Relaxed structures from a DFT study of these cases:
- an N dangling bond (backed by three Ga) with O in place of the N near the interface of SiO2 on the polar faces of GaN
- an N dangling bond (backed by three Ga) near the interface of SiO2 on the polar faces of GaN

They can include metastable forms and reference structures, such as a clean host or a free molecule. Learned potentials proposed many of the starting structures, and made any amorphous part.

A periodic cell (Ga79H5N74O74Si33), relaxed in HSE06:
265
Lattice="11.4786 0 0 -0.4415 11.4701 0 0.483 -0.349 25.1699" pbc="T T T"
N 8.454 7.211 0.515
N 2.307 8.859 0.453
N 4.588 11.139 0.621
N 9.38 4.193 0.71
N 6.228 4.885 0.748
N 3.232 5.722 0.709
N 0.122 6.489 0.725
N 5.408 8.027 0.701
N 1.02 3.467 0.85
N 10.708 9.574 0.83
N 1.876 0.474 0.877
N 10.3 1.202 0.91
N 7.175 1.934 0.897
N 7.713 10.365 0.851
O 4.1 2.729 1.127
Ga 4.07 9.365 1.232
Ga 3.709 0.903 1.335
Ga 8.004 5.439 1.264
Ga 1.885 7.066 1.266
Ga 10.253 7.743 1.259
Ga 7.197 8.557 1.33
Ga 1.026 10.095 1.329
Ga 6.754 0.122 1.4
Ga 8.962 2.443 1.438
Ga 2.761 4.004 1.435
Ga 11.126 4.746 1.363
Ga 4.993 6.218 1.377
Ga 0.546 1.713 1.513
Ga 5.87 3.194 1.514
Ga 9.449 10.899 1.494
N 1.895 7.054 3.248
N 10.245 7.782 3.245
N 4.087 9.325 3.227
N 3.67 0.892 3.327
N 11.14 4.731 3.319
N 8.051 5.504 3.254
N 4.98 6.265 3.315
N 7.185 8.544 3.282
N 1.014 10.074 3.287
N 6.746 0.128 3.353
N 0.573 1.687 3.428
N 8.943 2.445 3.389
N 5.865 3.2 3.431
N 2.754 3.992 3.368
N 9.411 10.853 3.417
Ga 0.115 6.53 3.901
Ga 8.501 7.267 3.936
Ga 5.409 8.057 3.925
Ga 2.343 8.822 3.932
Ga 10.735 9.547 3.948
Ga 1.906 0.383 3.963
Ga 10.278 1.177 4.027
Ga 7.182 1.91 4.011
Ga 4.076 2.686 3.978
Ga 0.992 3.484 4
Ga 9.367 4.248 3.96
Ga 6.309 5.004 3.978
Ga 3.21 5.779 3.95
Ga 7.63 10.322 3.973
Ga 4.535 11.088 3.961
N 1.888 0.384 5.917
N 7.167 1.92 5.944
N 4.071 2.697 5.938
N 0.99 3.467 5.928
N 9.364 4.249 5.91
N 6.298 5.006 5.924
N 3.223 5.768 5.894
N 0.121 6.526 5.874
N 8.499 7.28 5.898
N 5.42 8.054 5.896
N 2.345 8.831 5.893
N 10.74 9.56 5.899
N 7.63 10.326 5.926
N 4.539 11.093 5.924
N 10.278 1.166 5.971
Ga 3.645 0.899 6.548
Ga 8.932 2.457 6.535
Ga 5.848 3.22 6.548
Ga 2.746 3.996 6.549
Ga 11.141 4.736 6.527
Ga 1.9 7.041 6.502
Ga 10.264 7.793 6.534
Ga 9.408 10.821 6.545
Ga 6.749 0.132 6.565
Ga 0.588 1.675 6.561
Ga 8.047 5.512 6.588
Ga 4.978 6.275 6.569
Ga 7.182 8.549 6.568
Ga 4.106 9.314 6.571
Ga 1.009 10.084 6.57
N 1.922 7.045 8.429
N 6.759 0.138 8.52
N 3.637 0.902 8.501
N 0.601 1.668 8.518
N 8.915 2.454 8.461
N 5.838 3.229 8.496
N 2.713 4.01 8.49
N 11.134 4.715 8.47
N 4.984 6.272 8.531
N 10.257 7.798 8.488
N 7.192 8.556 8.532
N 4.122 9.314 8.546
N 1.01 10.091 8.546
N 9.429 10.809 8.493
N 8.026 5.51 8.552
Ga 10.263 1.173 9.007
Ga 0.153 6.52 8.995
Ga 7.158 1.948 9.123
Ga 4.044 2.728 9.056
Ga 9.366 4.221 9.123
Ga 2.327 8.795 9.135
Ga 4.541 11.133 9.118
Ga 1.902 0.395 9.219
Ga 0.971 3.46 9.178
Ga 6.258 4.984 9.235
Ga 3.209 5.772 9.171
Ga 8.505 7.284 9.195
Ga 5.456 8.024 9.202
Ga 10.743 9.543 9.203
Ga 7.668 10.34 9.163
N 10.228 1.184 10.883
N 3.982 2.76 10.94
N 0.215 6.521 10.86
N 7.119 1.957 11.071
N 9.35 4.208 11.06
N 3.221 5.767 11.094
N 2.367 8.802 11.082
N 7.736 10.37 11.11
N 4.528 11.151 11.101
N 0.891 3.43 11.199
N 6.211 4.957 11.248
N 8.502 7.273 11.173
N 5.478 8.052 11.222
N 10.787 9.487 11.244
N 1.924 0.407 11.276
Ga 4.122 9.341 11.46
Ga 11.097 4.844 11.595
Ga 6.793 0.162 11.692
Ga 3.741 1.049 11.723
Ga 0.429 1.574 11.687
Ga 8.916 2.416 11.652
Ga 5.713 3.12 11.717
Ga 10.342 7.596 11.66
Ga 9.534 10.909 11.668
Ga 2.709 3.999 11.78
Ga 8.014 5.451 11.765
Ga 1.888 7.001 11.773
Ga 7.263 8.624 11.883
Ga 1.093 10.035 11.917
Ga 4.906 6.268 11.955
O 10.623 6.044 13.048
O 10.954 0.334 13.17
O 4.874 2.063 13.201
H 2.715 3.934 13.31
H 1.669 6.943 13.287
O 6.639 -0.146 13.434
O 8.947 2.001 13.415
O 8.185 5.307 13.554
O 7.386 8.96 13.674
O 1.498 9.779 13.659
O 4.779 6.377 13.781
Si 9.824 0.937 14.238
Si 9.603 5.58 14.239
Si 7.065 10.378 14.395
O 8.494 11.136 14.729
Si 4.951 2.431 14.806
O 6.056 3.635 14.882
O 3.156 8.072 14.923
O 10.144 4.256 14.964
Si 2.386 9.491 14.955
O 3.547 10.633 14.999
Si 3.925 6.666 15.122
O 3.503 2.919 15.328
O 2.812 5.483 15.328
O 9.616 6.826 15.273
O 10.585 1.686 15.449
O 5.416 1.206 15.736
O 0.978 3.503 15.69
O 6.107 10.265 15.711
Si 10.891 3.206 15.931
Si 2.488 4.022 15.938
O 7.373 5.829 16.036
Si 4.74 11.091 15.997
Si 6.778 4.305 16.171
O 1.518 9.555 16.302
Si 8.519 6.933 16.442
O 4.788 6.768 16.533
O 7.902 3.286 16.712
O 8.188 8.508 16.672
O 10.496 9.859 16.868
O 5.627 4.433 17.308
O 10.347 3.341 17.467
O 2.623 4.103 17.523
Si 0.49 9.58 17.516
Si 9.02 9.637 17.502
O 4.255 10.835 17.516
O 8.112 10.96 17.697
Si 5.273 5.924 17.854
O 9.117 6.453 17.864
Si 8.822 3.194 18.049
O 0.527 8.155 18.308
O 0.909 10.785 18.533
O 6.605 6.418 18.685
O 8.582 1.811 18.828
Si 2.755 4.85 18.929
O 4.067 5.808 18.915
Si 8.025 0.309 19.007
O 9.379 9.188 19.021
Si 4.898 -0.179 19.057
O 8.361 4.352 19.094
Si 8.138 5.959 19.06
O 6.441 0.261 19.183
O 1.466 5.787 19.215
O 4.026 1.154 19.355
Si 0.997 7.286 19.596
O 2.922 3.644 19.969
O 4.048 10.031 20.019
Si 1.208 -0.15 20.063
O 2.276 8.034 20.233
O 1.656 1.388 20.291
Si 3.133 2.093 20.338
O 8.607 6.615 20.449
Si 9.447 10.097 20.367
O 8.174 11.082 20.35
O 10.713 11.085 20.493
O 11.238 7.127 20.653
Si 2.881 9.358 20.939
O 1.696 10.448 21.046
Si 9.773 7.357 21.294
O 9.487 8.941 21.479
O 3.904 2.204 21.75
O 5.262 0.075 22.424
O 3.249 8.901 22.459
O 9.65 6.755 22.818
Si 4.802 1.535 22.903
O 5.724 8.974 23.434
O 4.942 4.519 23.456
O 1.129 7.671 23.541
O 9.792 2.25 23.62
O 6.08 2.265 23.578
O 11.065 4.611 23.56
O 2.337 5.06 23.557
O 1.121 1.179 23.746
O 8.369 4.442 23.667
O 6.968 6.578 23.664
O 7.785 -0.248 23.81
O 4.27 6.93 23.832
O 8.322 8.637 23.841
Si 2.316 8.706 23.788
Ga 5.596 10.715 23.798
O 9.904 10.659 23.843
Ga 0.776 5.913 23.931
Si 8.525 7.049 23.942
O 1.723 10.227 23.883
Ga 6.598 4.012 23.964
Ga 10.852 0.9 24.103
O 3.696 1.129 24.085
Si 9.796 3.785 24.056
Si 3.79 5.388 24.077
Si 5.735 7.571 24.102
Si 2.327 0.305 24.291
Si 8.44 10.17 24.252
H 7.626 1.549 25.042
H 1.508 3.059 24.998
H 11.136 9.343 24.985

A periodic cell (Ga79H5N74O74Si33, charge +1, net moment 1 μB), relaxed in HSE06:
265
Lattice="11.4786 0 0 -0.4415 11.4701 0 0.483 -0.349 25.1699" pbc="T T T"
N 8.456 7.21 0.516
N 2.31 8.856 0.456
N 4.591 11.139 0.622
N 9.385 4.193 0.711
N 3.235 5.721 0.711
N 0.126 6.489 0.728
N 5.41 8.028 0.704
N 6.231 4.886 0.75
N 10.712 9.575 0.83
N 1.881 0.475 0.875
N 10.304 1.202 0.909
N 7.18 1.935 0.896
N 1.024 3.468 0.85
N 7.716 10.365 0.853
O 4.104 2.729 1.13
Ga 4.073 9.366 1.232
Ga 3.713 0.903 1.333
Ga 8.008 5.439 1.263
Ga 1.889 7.065 1.267
Ga 10.257 7.744 1.256
Ga 7.2 8.557 1.329
Ga 1.03 10.096 1.327
Ga 6.758 0.124 1.397
Ga 8.966 2.443 1.435
Ga 2.764 4.003 1.435
Ga 11.129 4.746 1.363
Ga 4.996 6.218 1.377
Ga 0.55 1.714 1.51
Ga 5.874 3.195 1.513
Ga 9.454 10.9 1.491
N 10.25 7.785 3.247
N 4.091 9.328 3.229
N 3.675 0.895 3.328
N 11.145 4.734 3.322
N 8.056 5.506 3.255
N 4.984 6.268 3.317
N 1.9 7.057 3.251
N 7.19 8.546 3.283
N 1.019 10.077 3.288
N 6.752 0.131 3.353
N 0.577 1.69 3.428
N 8.948 2.449 3.388
N 5.871 3.203 3.432
N 2.758 3.995 3.37
N 9.417 10.856 3.417
Ga 3.214 5.782 3.948
Ga 0.12 6.533 3.898
Ga 8.506 7.27 3.932
Ga 5.414 8.06 3.92
Ga 2.348 8.825 3.929
Ga 10.739 9.55 3.943
Ga 1.91 0.388 3.957
Ga 10.283 1.181 4.021
Ga 7.188 1.913 4.005
Ga 4.081 2.689 3.972
Ga 0.996 3.487 3.996
Ga 9.373 4.251 3.956
Ga 6.314 5.006 3.973
Ga 7.636 10.325 3.967
Ga 4.541 11.092 3.956
N 1.894 0.392 5.915
N 7.175 1.926 5.943
N 4.077 2.705 5.938
N 0.996 3.474 5.929
N 9.372 4.255 5.912
N 6.305 5.012 5.925
N 3.228 5.774 5.897
N 0.128 6.532 5.878
N 8.507 7.285 5.9
N 5.427 8.059 5.897
N 2.351 8.836 5.896
N 10.745 9.565 5.9
N 7.636 10.331 5.924
N 4.546 11.1 5.924
N 10.284 1.173 5.97
Ga 3.651 0.907 6.537
Ga 8.939 2.463 6.529
Ga 5.856 3.225 6.54
Ga 2.752 4.002 6.54
Ga 11.147 4.743 6.523
Ga 1.905 7.047 6.498
Ga 10.271 7.798 6.527
Ga 9.413 10.829 6.535
Ga 6.758 0.138 6.554
Ga 0.593 1.682 6.552
Ga 8.054 5.517 6.581
Ga 4.985 6.279 6.559
Ga 7.191 8.556 6.559
Ga 4.114 9.321 6.56
Ga 1.014 10.092 6.557
N 1.93 7.056 8.438
N 6.771 0.147 8.515
N 3.644 0.913 8.496
N 0.607 1.679 8.515
N 8.923 2.464 8.461
N 5.848 3.236 8.496
N 2.72 4.02 8.489
N 11.143 4.728 8.475
N 4.991 6.277 8.532
N 10.267 7.804 8.491
N 7.203 8.564 8.531
N 4.132 9.324 8.547
N 1.015 10.103 8.541
N 9.434 10.82 8.491
N 8.035 5.516 8.553
Ga 10.269 1.182 8.999
Ga 4.053 2.739 9.041
Ga 0.16 6.529 8.992
Ga 7.168 1.955 9.116
Ga 9.375 4.229 9.118
Ga 2.335 8.815 9.113
Ga 4.553 11.149 9.098
Ga 1.908 0.408 9.2
Ga 0.978 3.469 9.168
Ga 6.27 4.99 9.222
Ga 3.217 5.777 9.154
Ga 8.515 7.289 9.185
Ga 5.468 8.031 9.181
Ga 10.746 9.555 9.184
Ga 7.674 10.35 9.155
N 10.235 1.197 10.88
N 3.991 2.775 10.93
N 0.225 6.534 10.875
N 7.127 1.964 11.073
N 9.363 4.217 11.062
N 3.229 5.774 11.102
N 2.377 8.84 11.083
N 7.743 10.378 11.11
N 4.543 11.171 11.085
N 0.902 3.442 11.2
N 8.517 7.277 11.171
N 5.489 8.059 11.213
N 10.791 9.501 11.237
N 1.93 0.422 11.273
N 6.22 4.966 11.253
Ga 4.148 9.364 11.422
Ga 8.924 2.424 11.649
Ga 11.106 4.846 11.603
Ga 6.803 0.169 11.696
Ga 3.749 1.059 11.696
Ga 0.434 1.59 11.681
Ga 5.722 3.124 11.7
Ga 1.901 7.03 11.721
Ga 10.346 7.619 11.653
Ga 9.538 10.925 11.657
Ga 2.716 3.996 11.774
Ga 8.028 5.457 11.759
Ga 4.925 6.284 11.919
Ga 7.279 8.629 11.869
Ga 1.083 10.065 11.883
O 10.672 6.04 13.077
O 10.971 0.349 13.168
O 4.864 2.038 13.188
H 2.742 3.931 13.306
O 8.94 1.99 13.412
O 6.187 11.275 13.432
O 8.207 5.304 13.548
O 7.398 8.924 13.668
O 1.437 9.788 13.667
O 4.75 6.451 13.776
H 2.26 7.499 14.035
Si 9.824 0.929 14.229
Si 9.621 5.572 14.242
Si 7.085 10.345 14.382
O 8.509 11.109 14.699
Si 4.935 2.377 14.792
O 2.804 7.866 14.797
O 6.016 3.606 14.889
O 10.145 4.244 14.973
Si 2.287 9.537 14.972
O 3.635 10.392 15.002
Si 3.932 6.54 15.134
O 3.478 2.824 15.342
O 2.833 5.372 15.298
O 9.612 6.812 15.283
O 10.551 1.666 15.469
O 5.376 1.12 15.69
O 0.956 3.45 15.718
O 6.156 10.224 15.722
Si 10.857 3.183 15.951
Si 2.472 3.923 15.96
O 7.324 5.85 16.01
Si 4.776 11.011 16.007
Si 6.742 4.319 16.158
Si 8.497 6.929 16.434
O 1.523 9.559 16.351
O 4.696 6.838 16.537
O 7.852 3.308 16.726
O 8.184 8.505 16.674
O 10.49 9.849 16.853
O 5.554 4.487 17.253
O 10.303 3.339 17.478
O 2.619 4.086 17.529
Si 9.012 9.639 17.501
O 4.246 10.79 17.51
Si 0.453 9.574 17.558
O 8.107 10.963 17.691
Si 5.231 5.955 17.862
O 9.077 6.43 17.855
Si 8.777 3.2 18.064
O 0.514 8.135 18.303
O 0.875 10.781 18.556
O 6.568 6.437 18.669
O 8.539 1.812 18.827
Si 2.728 4.837 18.94
O 4.023 5.825 18.908
Si 8.005 0.302 19.004
O 9.396 9.206 19.017
Si 4.878 -0.202 19.056
O 8.304 4.355 19.107
Si 8.101 5.964 19.063
O 6.42 0.239 19.163
O 1.434 5.767 19.209
O 4.003 1.134 19.333
Si 0.973 7.268 19.605
O 2.919 3.633 19.97
O 4.022 10.011 20.012
Si 1.19 -0.151 20.094
O 2.255 8.017 20.23
O 1.655 1.381 20.31
Si 3.136 2.079 20.341
O 8.153 11.076 20.345
O 8.572 6.632 20.441
Si 9.434 10.103 20.376
O 10.692 11.1 20.518
O 11.207 7.116 20.645
Si 2.864 9.338 20.945
O 1.676 10.425 21.053
Si 9.747 7.355 21.296
O 9.469 8.94 21.477
O 3.93 2.197 21.733
O 5.264 0.069 22.425
O 3.245 8.88 22.453
O 9.633 6.746 22.811
Si 4.813 1.531 22.904
O 5.718 8.97 23.432
O 4.943 4.514 23.457
O 1.127 7.67 23.544
O 6.088 2.262 23.577
O 9.797 2.251 23.619
O 11.064 4.617 23.557
O 2.339 5.057 23.557
O 1.123 1.17 23.74
O 8.371 4.443 23.67
O 6.963 6.574 23.667
O 7.788 -0.253 23.809
O 4.268 6.927 23.835
O 8.321 8.632 23.844
Si 2.32 8.699 23.794
Ga 5.599 10.711 23.801
O 9.906 10.656 23.841
Ga 0.78 5.91 23.936
Si 8.519 7.043 23.946
O 1.744 10.225 23.88
Ga 6.6 4.012 23.966
Ga 10.854 0.898 24.102
O 3.697 1.138 24.078
Si 9.799 3.786 24.056
Si 3.792 5.384 24.079
Si 5.732 7.57 24.105
Si 2.333 0.305 24.289
Si 8.442 10.166 24.253
H 7.63 1.551 25.041
H 1.513 3.062 24.998
H 11.14 9.344 24.985

A periodic cell (Ga79H5N74O74Si33, charge +2), relaxed in HSE06:
265
Lattice="11.4786 0 0 -0.4415 11.4701 0 0.483 -0.349 25.1699" pbc="T T T"
N 2.32 8.858 0.446
N 8.469 7.211 0.51
N 4.602 11.144 0.612
N 9.396 4.197 0.707
N 6.241 4.891 0.742
N 3.245 5.727 0.706
N 0.137 6.492 0.726
N 5.422 8.032 0.693
N 1.035 3.473 0.845
N 10.723 9.578 0.824
N 7.727 10.369 0.847
N 1.891 0.479 0.867
N 10.315 1.206 0.902
N 7.19 1.939 0.887
O 4.114 2.735 1.13
Ga 10.268 7.747 1.246
Ga 4.084 9.37 1.215
Ga 3.724 0.909 1.318
Ga 8.019 5.441 1.252
Ga 1.901 7.07 1.257
Ga 7.212 8.561 1.313
Ga 1.042 10.1 1.314
Ga 6.769 0.128 1.382
Ga 8.977 2.446 1.424
Ga 2.775 4.01 1.426
Ga 11.139 4.75 1.356
Ga 5.007 6.223 1.365
Ga 0.56 1.718 1.497
Ga 5.886 3.2 1.5
Ga 9.464 10.904 1.48
N 8.067 5.511 3.249
N 1.91 7.062 3.25
N 10.261 7.789 3.243
N 4.101 9.333 3.222
N 6.762 0.137 3.344
N 3.685 0.901 3.319
N 11.155 4.74 3.32
N 4.993 6.272 3.312
N 7.201 8.551 3.273
N 1.03 10.082 3.282
N 0.587 1.696 3.42
N 8.959 2.454 3.382
N 5.882 3.208 3.424
N 2.768 4.002 3.368
N 9.427 10.862 3.41
Ga 1.921 0.395 3.94
Ga 9.381 4.256 3.944
Ga 3.224 5.789 3.937
Ga 0.131 6.538 3.887
Ga 8.515 7.274 3.917
Ga 5.426 8.066 3.901
Ga 2.358 8.83 3.917
Ga 10.748 9.556 3.927
Ga 4.552 11.099 3.937
Ga 10.292 1.186 4.008
Ga 7.199 1.919 3.993
Ga 4.093 2.694 3.956
Ga 1.005 3.491 3.983
Ga 6.325 5.011 3.958
Ga 7.646 10.33 3.95
N 1.903 0.401 5.906
N 7.184 1.934 5.937
N 4.089 2.71 5.931
N 1.004 3.478 5.924
N 9.381 4.26 5.908
N 6.316 5.016 5.917
N 3.236 5.782 5.9
N 0.138 6.538 5.883
N 8.515 7.289 5.893
N 5.439 8.065 5.886
N 2.359 8.841 5.899
N 10.752 9.572 5.892
N 7.645 10.338 5.915
N 4.556 11.109 5.913
N 10.293 1.179 5.965
Ga 6.769 0.146 6.538
Ga 3.661 0.913 6.519
Ga 0.6 1.687 6.539
Ga 8.947 2.468 6.518
Ga 5.867 3.231 6.528
Ga 2.762 4.001 6.518
Ga 11.154 4.744 6.507
Ga 5.002 6.286 6.535
Ga 1.913 7.052 6.49
Ga 10.275 7.807 6.508
Ga 7.202 8.564 6.542
Ga 4.131 9.331 6.532
Ga 1.018 10.104 6.532
Ga 9.42 10.837 6.52
Ga 8.063 5.522 6.569
N 6.781 0.155 8.506
N 3.651 0.917 8.488
N 0.614 1.688 8.513
N 8.932 2.469 8.457
N 5.856 3.245 8.494
N 2.728 4.016 8.478
N 11.148 4.729 8.472
N 5.009 6.285 8.521
N 1.935 7.062 8.466
N 10.268 7.814 8.482
N 7.211 8.572 8.521
N 4.15 9.337 8.53
N 1.017 10.119 8.53
N 9.443 10.827 8.483
N 8.043 5.521 8.551
Ga 10.276 1.188 8.991
Ga 4.065 2.737 9.03
Ga 0.134 6.528 8.954
Ga 2.357 8.86 9.046
Ga 7.177 1.961 9.106
Ga 9.378 4.229 9.113
Ga 3.254 5.756 9.096
Ga 7.682 10.358 9.142
Ga 4.567 11.162 9.082
Ga 1.915 0.421 9.187
Ga 0.984 3.474 9.158
Ga 6.282 4.996 9.216
Ga 8.515 7.296 9.172
Ga 5.48 8.043 9.163
Ga 10.749 9.564 9.169
N 10.245 1.202 10.876
N 3.992 2.783 10.922
N 0.203 6.54 10.873
N 7.13 1.972 11.067
N 9.366 4.223 11.063
N 3.243 5.776 11.094
N 2.393 8.859 11.062
N 7.749 10.384 11.1
N 4.546 11.181 11.071
N 0.909 3.452 11.203
N 8.518 7.279 11.162
N 5.494 8.07 11.199
N 10.798 9.5 11.231
N 1.939 0.422 11.286
N 6.209 4.985 11.272
Ga 1.93 7.06 11.301
Ga 4.173 9.383 11.427
Ga 8.928 2.425 11.646
Ga 11.102 4.838 11.62
Ga 6.81 0.177 11.69
Ga 3.76 1.066 11.694
Ga 0.44 1.593 11.673
Ga 5.726 3.131 11.695
Ga 10.328 7.636 11.663
Ga 9.539 10.929 11.652
Ga 2.72 3.986 11.774
Ga 8.03 5.463 11.758
Ga 4.931 6.322 11.928
Ga 7.287 8.639 11.858
Ga 1.075 10.072 11.883
O 10.696 6.055 13.086
O 10.963 0.316 13.168
O 4.872 2.038 13.175
H 2.783 3.992 13.304
O 8.932 1.966 13.4
O 6.162 11.231 13.411
O 8.225 5.321 13.544
O 1.494 9.593 13.613
O 7.407 8.902 13.658
O 4.566 6.662 13.75
Si 9.812 0.906 14.226
Si 9.635 5.572 14.25
Si 7.07 10.319 14.372
O 8.482 11.098 14.696
Si 4.939 2.362 14.784
O 6.011 3.596 14.898
O 10.164 4.23 14.954
Si 2.255 9.542 14.992
O 3.623 10.358 14.971
Si 3.901 6.538 15.183
O 3.477 2.801 15.323
O 2.822 5.346 15.313
O 9.623 6.796 15.307
O 2.697 7.844 15.283
O 10.548 1.646 15.455
O 5.374 1.091 15.66
O 0.96 3.421 15.712
O 6.13 10.185 15.703
Si 10.859 3.16 15.942
H 2.019 7.51 15.892
Si 2.474 3.884 15.969
O 7.351 5.786 16.027
Si 4.761 10.988 15.992
Si 6.762 4.26 16.185
O 1.399 9.75 16.299
O 4.755 6.726 16.546
Si 8.501 6.888 16.459
O 7.877 3.237 16.715
O 8.144 8.454 16.698
O 10.404 9.865 16.842
O 5.598 4.399 17.307
O 10.317 3.311 17.471
O 2.634 4.048 17.534
Si 0.372 9.644 17.547
Si 8.944 9.616 17.516
O 4.216 10.794 17.492
O 8.005 10.912 17.7
Si 5.259 5.871 17.897
O 9.097 6.398 17.874
Si 8.796 3.149 18.064
O 0.542 8.161 18.208
O 0.774 10.818 18.579
O 6.588 6.38 18.694
O 8.563 1.762 18.826
Si 2.708 4.823 18.939
O 4.031 5.774 18.921
Si 4.828 -0.172 19.041
Si 7.952 0.282 19.014
O 9.389 9.209 19.023
O 8.323 4.306 19.101
O 1.427 5.795 19.122
Si 8.123 5.914 19.08
O 6.364 0.292 19.16
O 3.93 1.152 19.303
Si 0.965 7.293 19.541
O 2.834 3.635 19.993
O 3.978 10.043 19.997
Si 1.125 -0.145 20.132
O 2.249 8.027 20.172
O 8.083 11.035 20.349
O 1.614 1.375 20.364
Si 3.09 2.081 20.353
Si 9.388 10.098 20.392
O 8.588 6.585 20.455
O 11.2 7.152 20.581
O 10.628 11.115 20.564
Si 2.834 9.34 20.923
O 1.618 10.396 21.048
Si 9.753 7.347 21.287
O 9.436 8.922 21.476
O 3.931 2.198 21.716
O 5.264 0.075 22.416
O 3.234 8.865 22.42
O 9.662 6.75 22.808
Si 4.819 1.54 22.891
O 5.72 8.975 23.419
O 4.952 4.519 23.451
O 1.128 7.675 23.54
O 6.099 2.27 23.558
O 9.799 2.252 23.618
O 11.08 4.613 23.554
O 2.348 5.063 23.551
O 1.132 1.17 23.732
O 8.386 4.457 23.669
O 6.975 6.576 23.654
O 7.799 -0.253 23.8
O 4.277 6.933 23.828
O 8.329 8.629 23.845
Si 2.328 8.699 23.777
Ga 5.61 10.717 23.784
O 9.917 10.654 23.835
Ga 0.789 5.913 23.931
Si 8.535 7.039 23.936
O 1.771 10.231 23.87
Ga 6.612 4.019 23.952
Ga 10.861 0.899 24.09
O 3.706 1.153 24.073
Si 9.811 3.788 24.05
Si 3.801 5.39 24.071
Si 5.744 7.574 24.091
Si 8.453 10.166 24.245
Si 2.346 0.311 24.28
H 7.642 1.557 25.032
H 1.524 3.07 24.993
H 11.149 9.345 24.979
